Calculated properties

GGA-PBEsol run on LaTi2Mn3 (space group P4/mmm) finished: bulk modulus B = 89 GPa
GGA-PBEsol run on Hf₃Ru₆InGa₂ (space group Immm) finished: bulk modulus B = 212 GPa
HSE run on KSeAsS (space group Cc) finished: bulk modulus B = 11 GPa
GGA-PBEsol run on Li₃Hf₂ZrSe₆ (space group P-31m) finished: bulk modulus B = 58 GPa